DFT results

At the optB86b-vdW on r2SCAN geometries level, Mn on Mo's site in Mo3Al (Pm-3n) shows a Mn site moment, m(Mn) of 0.77 μ_B. At the r2SCAN+rVV10 on rescaled PBEsol geometries level, the manganese impurity atom on the (0001) facet of Ru (ruthenium) (P63/mmc) (unreconstructed, with the B step (close-packed, with a triangular microfacet), on the vicinal (01-19) surface with terraces 10.5 Å wide on average, between A and B steps in turn, one Mn per 8.1 Å of step, with Mn in place of a top-layer Ru atom in the terrace's middle) (remark: relaxed with another moment than this method's; this functional magnetizes the slab) shows a Mn site moment, m(Mn) of 3.8 μ_B.